Within PBE+D3(BJ), chromium(VI) oxide (CrO3) in Ama2 (-0.8% biaxial strain in the (010) plane) is found to have a longest Cr–X distance (X = first-shell neighbor) of 1.754 angstrom and a strain along the (010) plane normal of 0.782 %.